Formula; Case; Functional; Surface formation energy [J m⁻²]
B1 LaSe(110) slab; film 12.8 angstroms in thickness; DFT (r2SCAN); 0.9